compound	symmetry	system	theory	D(E) averaged from about 0.4 eV below to about 0.4 eV above EF [states/eV per atom]
TaNb3C2N2	P-6m2	neutral C interstitial, 32-atom cell	hybrid DFT (HSE06)	0.232
Sc₆ZnAl₅	Cmmm	-	r2SCAN+D3(BJ)	0.449
TiNbPt6	P4/mmm	-	DFT (r2SCAN)	1.004
V5Se4	I4/m	Lu substituting for V (12-fold site), 1 in 15	DFT (r2SCAN)	0.721